DFT results

- h-BN (P6_3/mmc), oxygen-silicon pair (ON–SiB), experimental lattice constants, q = 0: DFT (r2SCAN) average Bader charge of 2 B atoms 3.6 Å from the defect center 2.22 e